Simulation summary

amorphous HfO₂ with 6.7 OH per nm², then with OH replaced by Cl at 6.7 per nm², recoil ejection of HfCl from the surface, kick along the outward normal to the group HfCl as a whole with ligands that it shared with its neighbours, which has 3 Hf-O, 3 Hf-Cl and 1 Cl-Hf bonds to the surface and whose Hf lies 3.66 Å below the highest atom, 1.19 nm² cell at 0 K by r2SCAN (remark: a learned potential made the glass) → mean Bader charge on the bonded Cl neighbors before the kick -0.67 e, mean Bader charge on the bonded Hf neighbors before the kick 2.59 e, mean Bader charge on the bonded O neighbors before the kick -1.27 e